SOGGA11-X predicts that ordered MgSn0.5Ge0.5As2 (I-4, No. 82) (remark: doubtful: it includes the strain energy of another functional's geometry) has a MgGeAs2–MgSnAs2 mixing energy (I-42d endmembers as reference) of 4.148 meV atom⁻¹.